Computed values

| compound | symmetry | method | remark | formation energy referenced to the F-43m phases of BP and AlP [meV atom⁻¹] |
|---|---|---|---|---|
| AlB3P4 | P-43m | PBE+D3(BJ) | doubtful: it includes the strain energy of another functional's geometry | 261.7 |
| Al3BP4 | P-43m | GGA-PBE | doubtful: it includes the strain energy of another functional's geometry | 161.1 |
| AlBP2 | P-4m2 | PBE+D3(BJ) | doubtful: the cell and its end members may not have kept one structure | 252.2 |